First-principles data

compound & symmetry & case & method & remark & result \\
\hline
(221) Pd3Zn5 surface & #65 & top layer PdZn, then PdZn3 & DFT-r2SCAN & - & surface energy σ 1.19 J/m^2 \\
DyPSe3S & #2 & N at the S position (N_S), growth conditions giving the lowest defect formation energy & r²SCAN+rVV10 with HSE06 band edges & - & formation energy (charge +1, Fermi level at VBM) 1.37 eV; formation energy (charge 0, Fermi level at VBM) 1.75 eV; formation energy (charge -1, Fermi level at VBM) 2.63 eV \\
(10-11) CaZn3(CO3)4 surface & #155 & top layer O, then O and C, from the bulk band edges & DFT-HSE06 & - & E_vac − E_CBM 1.64 eV \\
YRhGe2 & #71 & neutral Y monovacancy (V_Y), Wyckoff position 4i (0, 0, 0.21), Y-rich limit & DFT-r2SCAN & - & formation energy 4.13 eV \\
Cd2(SO4)(OH)2 & C2/c & N on O's site, site 8f at 0.11 0.42 0.41, in the growth that favours it most & r²SCAN with HSE06 band edges & - & midgap formation energy 3.57 eV \\
Zn3InGaO6 & #160 & Sn at the In position (Sn_In), growth conditions giving the lowest defect formation energy & r²SCAN with HSE06 band edges & - & midgap formation energy -1.29 eV \\
(01-12) rhombohedral NaAsF6 surface & #148 & top layer F, then 2 F & DFT-r2SCAN & - & F surface-atom displacement along the outward normal, referenced to the slab center 0.03 Å \\
(30-1) Cu2B2SeS3 surface & #5 & top layer S, then Cu, from the bulk band edges & DFT-HSE06 & - & E_vac − E_CBM 3.26 eV \\
MgHgSe2 & #115 & Mg monovacancy (V_Mg) & r²SCAN+rVV10 with HSE06 band edges & further charges may be stable & number of singly occupied orbitals in the +2 charge state 0.00; number of singly occupied orbitals in the 0 charge state 0.00; number of singly occupied orbitals in the -1 charge state 1; number of singly occupied orbitals in the -2 charge state 0.00 \\
(20-1) Fe3Si4 surface & #12 & top layer Si, then Si and Fe & DFT-r2SCAN & - & Si surface-atom displacement along the outward normal, referenced to the slab center -0.47 Å \\
CaSc2O4 & #63 & native Sc interstitial (Sc_i) & DD-RSH-CAM & - & transition level ε(2+/3+) measured from the VBM 5.42 eV; transition level ε(2+/3+) measured down from the CBM 0.49 eV \\
(11-20) Te surface & #148 & top layer Te, then Te and Te & r²SCAN+rVV10 & - & surface energy σ 0.38 J/m^2 \\
Cd3BeS4 & #121 & Cd-on-S antisite defect (Cd_S), growth conditions giving the lowest defect formation energy & r²SCAN with HSE06 band edges & - & formation energy (charge +2, Fermi level at VBM) -1.29 eV; formation energy (charge +1, Fermi level at VBM) 0.53 eV; formation energy (charge 0, Fermi level at VBM) 2.66 eV; formation energy (charge -1, Fermi level at VBM) 5.54 eV; formation energy (charge -2, Fermi level at VBM) 9.01 eV \\
molybdenite (MoS2) & #194 & As at the S position (As_S) & r²SCAN+rVV10 with HSE06 band edges & - & transition level ε(-/0) measured from the VBM 0.09 eV \\
AsP3 & #6 & - & r²SCAN+rVV10 & - & E_exfol 22.8 meV Å⁻²; exfoliation energy E_exf 88 meV atom⁻¹; exfoliation energy from a more stable stacking 25.7 meV Å⁻²; work function difference ΔΦ between the two faces of the monolayer 0.30 eV; layer thickness between outermost atomic planes 2.22 Å \\
(10-11) Zr10Ga6N surface & #162 & top layer Ga (out of ZrGa), then Zr, Zr (out of ZrGa) and ZrGa & DFT-r2SCAN & - & surface energy σ 1.97 J/m^2 \\